DFT results

1. nitrogen incorporated in place of oxygen in a low-density amorphous InGaZnO4 network (mass density 4.75 g/cm³), defect charge -1, nitride anion with one Ga–N bond of 1.85 Å and three In–N bonds of 2.08, 2.25 and 2.30 Å: r2SCAN (remark: a learned potential made the glass) highest harmonic wavenumber of the defect's atoms, with the host held 794 cm-1, Bader charge of that N -1.53 e
2. substitutional fluorine impurity (F_O) in amorphous Ga2O3, charge -1, as a fluoride ion, with two electrons trapped near it, with F bonded to Ga at 1.90 Å, Ga at 2.01 Å: r2SCAN (remark: a learned potential made the glass) highest harmonic wavenumber of the defect's atoms, with the host held 401 cm-1, Bader charge of that F -0.81 e
3. interstitial F in non-crystalline In-Zn oxide of metal ratio In:Zn = 1:3, -1 charge state, F as fluoride coordinated to two Zn atoms at 1.96 and 2.31 Å: r2SCAN (remark: a learned potential made the glass) highest harmonic wavenumber of the defect's atoms, with the host held 371 cm-1, Bader charge of that F -0.81 e
4. substitutional Cl on the O site in amorphous In-Zn-O (In:Zn = 5:1), charge -1, as a chloride ion, with two electrons trapped near it, with Cl bonded to In at 2.67 Å, In at 2.72 Å, In at 2.72 Å, In at 2.78 Å: r2SCAN (remark: a learned potential made the glass; in a larger cell the conduction band may take its electrons) highest harmonic wavenumber of the defect's atoms, with the host held 262 cm-1, Bader charge of that Cl -0.69 e